Simulation summary

MgAl<sub>2</sub>GeN<sub>4</sub> in #121; HSE06; calculated smallest direct gap 4.734 eV